Simulation summary

| formula | system | functional | remark | result |
|---|---|---|---|---|
| polar o-phase (Pca21) Hf$_{0.5}$Zr$_{0.5}$O$_{2}$ (111) film with 6 layers of metal ions and vacuum on both sides | polar axis c, Hf and Zr in alternate planes, with 1 × (OH⁻ added on the positive face and H⁺ added on the negative face), doped with 1 La for Hf and 1 interstitial H per 45 Å² cell, dopants in the middle layers | r2SCAN+rVV10 | not checked against measurements | solution energy (taking up hexagonal La2O3 and H2O and giving off monoclinic HfO2) 0.408 eV per La |
| freestanding (101)-oriented tetragonal ZrO$_{2}$ (P42/nmc) thin film with a thickness of 6 cation layers | indexed on a 3.6 × 3.6 × 5.2 Å cell, with 2 H2O taken up on each face, doped with 1 La for Zr and 1 interstitial H per 45 Å² cell, dopants in the outermost cation layer | LDA on r2SCAN+rVV10 geometries | not checked against measurements; includes a lasting rearrangement of the host | solution energy (taking up hexagonal La2O3 and H2O and giving off monoclinic ZrO2) -2.111 eV per La |